Task: estimate the r²SCAN result for CaZn(CN)4 [P4/nbm, #125].
Answer: density 2.21 g/cm³, energy above competing phases 388 meV/atom and cohesive energy 5.40 eV/atom

Task: estimate the GGA-PBE result for BiPd3O4 [Fm-3m, #225].
Answer: density 8.42 g/cm³, energy above competing phases 103 meV/atom, cohesive energy 3.83 eV/atom and states at Fermi level 0.55 per eV per atom

Q: What does r²SCAN give for Sr2Ni3 [P-3m1, #164]?
A: The density is 4.66 g/cm³, the cohesive energy is 3.56 eV/atom and the states at Fermi level is 0.64 per eV per atom.

Q: What does r²SCAN give for KPF6 [Immm, #71]?
A: The density is 2.75 g/cm³, the energy above competing phases is 13 meV/atom and the cohesive energy is 4.20 eV/atom.
When KPF6 (α, cubic, Pa-3) is measured, the density is 2.591 g/cm³.

Q: What does GGA-PBE give for La2AuIn [Fm-3m, #225]?
A: The density is 8.31 g/cm³, the energy above competing phases is 87 meV/atom, the cohesive energy is 4.04 eV/atom and the states at Fermi level is 1.26 per eV per atom.

Q: What does r²SCAN give for Cs2GeP2 [Ibam, #72]?
A: The density is 3.84 g/cm³, the energy above competing phases is -22 meV/atom and the cohesive energy is 2.92 eV/atom.

Task: estimate the r²SCAN result for Nb2F9 [C2, #5].
Answer: density 3.35 g/cm³, energy above competing phases 78 meV/atom and cohesive energy 5.11 eV/atom

Q: What does r²SCAN+rVV10 give for K2Pd3Se4 [Fddd, #70] (no spin)?
A: The density is 5.30 g/cm³ and the cohesive energy is 3.67 eV/atom.

Q: What does GGA-PBE give for Ti3Ga [Pm-3n]?
A: The density is 5.42 g/cm³, the energy above competing phases is 9 meV/atom, the cohesive energy is 4.93 eV/atom and the states at Fermi level is 1.24 per eV per atom.

Task: estimate the GGA-PBE result for U2GeN2 [P-3m1, #164].
Answer: density 11.11 g/cm³, energy above competing phases 33 meV/atom, cohesive energy 6.39 eV/atom and states at Fermi level 1.55 per eV per atom

Q: What does GGA-PBE give for Ga4SiSe2 [R3m, #160]?
A: The density is 4.54 g/cm³, the energy above competing phases is 132 meV/atom, the cohesive energy is 3.11 eV/atom and the states at Fermi level is 0.07 per eV per atom.

Task: estimate the r²SCAN+U+rVV10 result for Ba4Sr3V2O11 [I4/mmm, #139].
Answer: density 5.75 g/cm³, energy above competing phases 55 meV/atom and states at Fermi level 0.13 per eV per atom